| formula | case | method | remark | result |
|---|---|---|---|---|
| F⁻-mediated aqueous cleavage, with NH<sub>4</sub>⁺, of the Si-Si bond of SiF<sub>2</sub>-Si on a cage edge, in a ten-atom silicon cluster model capped with H mimicking a (100) face | 3 extra explicit H2O, [preassociated etchant] = 1 M, associative mechanism | r2SCAN-D4/SMD//B3LYP-D4 | this method missed its lab check | Gibbs free energy of the reactant complex relative to the separated reactants at 25 °C 15.7 kJ/mol; Gibbs energy of activation Δ‡G for TS1 measured from the isolated reactants (formation of the Si-F bond, 25 °C) 20.4 kJ/mol; Gibbs energy change from the separated reactants to the first intermediate (adduct) at 25 °C -5.3 kJ/mol; Gibbs free energy of the second intermediate (bond cleaved, new group on the central atom) relative to the separated reactants at 25 °C 40.0 kJ/mol; INT3 free energy at 25 °C referenced to infinitely separated reactants (after bond scission, with a new group on the reaction center) 30.2 kJ/mol; ΔG(TS4) vs. separated reactants (H transfer, 25 °C) 26.5 kJ/mol |
| the aqueous cleavage of the Si-O bond of Si(OH)3-OPO(OH)2 (a cluster model of phosphosilicate glass) by HF with H3PO4 | 3 further explicit waters, etchant at 1 mol/L, its parts already together, associative path | ωB97M-V/SMD//B3LYP-D4 | this method missed its lab check | Gibbs free energy of the reactant complex relative to the separated reactants at 25 °C -5.4 kJ/mol; first transition-state Gibbs energy referenced to infinitely separated reactants (silicon–fluorine bond formation and 2 hydrogen transfers, 25 °C) 38.1 kJ/mol; free energy of the adduct intermediate relative to the isolated reactants at 25 °C -7.0 kJ/mol; ΔG of TS2 vs. separated reactants (Si–O cleavage, 25 °C) -2.5 kJ/mol; G(product complex) − G(separated reactants) at 25 °C -25.2 kJ/mol |
| aqueous cleavage of the Si-H bond of Si(OH)3-H by F⁻ with NH4⁺ | 3 extra explicit H2O, [preassociated etchant] = 1 M, associative mechanism | ωB97M-V/SMD//B3LYP-D4 | this method missed its lab check | Gibbs free energy of the reactant complex relative to the separated reactants at 25 °C 13.5 kJ/mol; Gibbs energy of activation Δ‡G for TS1 measured from the isolated reactants (formation of the Si-F bond, 25 °C) 32.8 kJ/mol; free energy of the adduct intermediate relative to the isolated reactants at 25 °C 26.2 kJ/mol; ΔG‡ of TS2 (Si–H scission with H transfer, 25 °C) measured from the separated reactants 76.1 kJ/mol; G(product complex) − G(separated reactants) at 25 °C -66.7 kJ/mol |
| Si-Si bond of the SiGe cluster model Si(OH)<sub>3</sub>-Si(SiH<sub>3</sub>)(GeH<sub>3</sub>)<sub>2</sub> undergoing oxidation by peroxyacetic acid in aqueous solution | microsolvated by 3 additional H2O, c(etchant) = 1 mol/L, oxidation in multiple steps | ωB97M-V/SMD//B3LYP-D4 | this method missed its lab check | Gibbs free energy of the reactant complex relative to the separated reactants at 25 °C 12.8 kJ/mol; free energy of TS1 (Si–O formation with H transfer) relative to the isolated reactants at 25 °C 70.6 kJ/mol; Gibbs energy change from the separated reactants to the first intermediate (adduct) at 25 °C 63.8 kJ/mol; ΔG of the second intermediate vs. separated reactants (adduct, 25 °C) 40.5 kJ/mol; relative free energy of the third TS with respect to the separated reactants, Si-O forms, Si-Si breaks, O-O breaks and H transfers, 25 °C 67.8 kJ/mol; G(product complex) − G(separated reactants) at 25 °C -510.6 kJ/mol |
| aqueous cleavage of the Si-O bond of Si(OH)2-O in the ring Si(OH)2O(SiH2O)2 (a cluster model of strained SiO2) by two HF | 3 extra explicit H2O, [preassociated etchant] = 1 M, associative mechanism | ωB97M-V/C-PCM//B3LYP-D4 | this method missed its lab check | Gibbs free energy of the reactant complex relative to the separated reactants at 25 °C 35.9 kJ/mol; Gibbs energy of activation Δ‡G for TS1 measured from the isolated reactants (formation of the Si-F bond, 25 °C) 65.6 kJ/mol; free energy of the adduct intermediate relative to the isolated reactants at 25 °C 54.1 kJ/mol; Gibbs free energy of TS2 (Si–O bond cleavage with 3 H transfers) relative to the separated reactants at 25 °C 60.0 kJ/mol; G(product complex) − G(separated reactants) at 25 °C 1.8 kJ/mol |
| cleavage of the In–N bond by HCl in water for the In(OH)<sub>2</sub>(H<sub>2</sub>O)-NHIn(OH)<sub>2</sub>(H<sub>2</sub>O) cluster model of InN | explicit solvation by 3 extra waters, 1 molar etchant in preassociated form, bond from metal to entering group formed first | ωB97M-V/C-PCM//B3LYP-D4 | this method missed its lab check; includes the metal's uptake of water; the metal may hold too few waters; forms with a further bridge, which can be much lower, were left out | Gibbs free energy of the reactant complex relative to the separated reactants at 25 °C -117.1 kJ/mol; Gibbs energy of activation Δ‡G for TS1 measured from the isolated reactants (formation of the In-Cl bond, 25 °C) -99.1 kJ/mol; free energy at 25 °C of the intermediate with the bond unbroken and a new non-aqua ligand on the metal centre, relative to the isolated reactants -142.9 kJ/mol; free-energy change from the separated reactants to the second transition state (In–N bond scission accompanied by hydrogen transfer) at 25 °C -79.9 kJ/mol; G(product complex) − G(separated reactants) at 25 °C -156.3 kJ/mol |
| the aqueous cleavage of the Si-H bond of Si(SiH3)2F-H (a cluster model of silicon) by water (helped by H3PO4) | 3 further explicit waters, etchant at 1 mol/L, associative path | ωB97M-V/C-PCM//B3LYP-D4 | this method missed its lab check | Gibbs free energy of the reactant complex relative to the separated reactants at 25 °C 14.3 kJ/mol; Gibbs energy of activation Δ‡G for TS1 measured from the isolated reactants (formation of the Si-O bond, 25 °C) 91.0 kJ/mol; Gibbs energy change from the separated reactants to the first intermediate (adduct) at 25 °C 65.8 kJ/mol; ΔG of the second intermediate vs. separated reactants (adduct, 25 °C) 73.9 kJ/mol; Gibbs energy of the third transition state relative to the separated reactants, Si-H breaks and H transfer, 25 °C 90.6 kJ/mol; G(product complex) − G(separated reactants) at 25 °C -46.3 kJ/mol |
| aqueous cleavage of the Zn-O bond of Zn(OH)(H2O)2-OGa(OH)2(H2O) (a cluster model of an oxide of In, Ga, Zn or Sn, such as IGZO or ITO) by HF with H3O⁺ | explicit solvation by 3 extra waters, 1 molar etchant in preassociated form, bond from metal to entering group formed first | PBE0-D3(BJ)/SMD//B3LYP-D4 | this method missed its lab check; includes the metal's uptake of water; the metal may hold too few waters; forms with a further bridge, which can be much lower, were left out | Gibbs free energy of the reactant complex relative to the separated reactants at 25 °C -74.8 kJ/mol |
| Si–Si bond scission by HF<sub>2</sub>⁻ in water for the silicon model cluster SiH<sub>2</sub>(SiH<sub>3</sub>)–SiH<sub>3</sub> | 2 additional explicit H₂O, etchant at 1 mol L⁻¹, associative reaction path | ωB97M-V/SMD//B3LYP-D4 | this method missed its lab check | Gibbs free energy of the reactant complex relative to the separated reactants at 25 °C 29.2 kJ/mol; Gibbs energy of activation Δ‡G for TS1 measured from the isolated reactants (formation of the Si-F bond, 25 °C) 68.3 kJ/mol; Gibbs energy change from the separated reactants to the first intermediate (adduct) at 25 °C 61.6 kJ/mol; Gibbs free energy of the second intermediate (bond cleaved, new group on the central atom) relative to the separated reactants at 25 °C 93.4 kJ/mol; free energy of TS3 with respect to the isolated reactants at 25 °C for Si–O bond formation with 2 hydrogen transfers 96.0 kJ/mol; G(product complex) − G(separated reactants) at 25 °C -73.8 kJ/mol |
| Si-O bond breaking by F⁻(aq) in SiO<sub>2</sub> modeled as a Si(OSiH<sub>3</sub>)(OH)<sub>2</sub>-OSiH<sub>3</sub> cluster | 2 additional explicit H₂O, etchant at 1 mol L⁻¹, associative reaction path | LC-ωPBE-D3(BJ)/SMD//B3LYP-D4 | this method missed its lab check | Gibbs free energy of the reactant complex relative to the separated reactants at 25 °C 9.7 kJ/mol; Gibbs energy of activation Δ‡G for TS1 measured from the isolated reactants (formation of the Si-F bond, 25 °C) 27.0 kJ/mol; free energy of the adduct intermediate relative to the isolated reactants at 25 °C 19.7 kJ/mol; ΔG of TS2 vs. separated reactants (Si–O cleavage, 25 °C) 61.5 kJ/mol; G(product complex) − G(separated reactants) at 25 °C 28.6 kJ/mol |
| Ta–O bond-breaking step in the wet etching of Ta<sub>2</sub>O<sub>5</sub> (modeled by the TaO(OH)<sub>2</sub>-OTaO(OH)<sub>2</sub> cluster) by CH3COOH(aq) | 3 added explicit waters, c(etchant) = 1 mol/L, via initial addition of the new group to the metal | ωB97M-V/C-PCM//B3LYP-D4 | this method missed its lab check; includes the metal's uptake of water; the metal may hold too few waters; forms with a further bridge, which can be much lower, were left out | Gibbs free energy of the reactant complex relative to the separated reactants at 25 °C -107.5 kJ/mol; ΔG(separated reactants → Int3, 25 °C) with the bond unbroken and a new metal-bound group other than H₂O -88.1 kJ/mol |
| Ge–Si bond oxidation reaction between GeH(SiH<sub>3</sub>)(OH)-SiH<sub>3</sub> (cluster representation of SiGe) and the aqueous H<sub>2</sub>O<sub>2</sub>/HF system | stepwise oxidation by 1 molar preassociated etchant with 3 added explicit waters | ωB97M-V/C-PCM//B3LYP-D4 | this method missed its lab check | Gibbs free energy of the reactant complex relative to the separated reactants at 25 °C 26.2 kJ/mol; first transition-state Gibbs energy referenced to infinitely separated reactants (silicon–fluorine bond formation and 2 hydrogen transfers, 25 °C) 69.0 kJ/mol; ΔG (separated reactants → intermediate, bond uncleaved, T = 25 °C) 20.5 kJ/mol; Gibbs energy of the second transition state relative to the separated reactants (Ge-O forms, Si-O forms, Ge-Si breaks, O-O breaks and 2 H transfers, 25 °C) 71.3 kJ/mol; G(product complex) − G(separated reactants) at 25 °C -440.4 kJ/mol |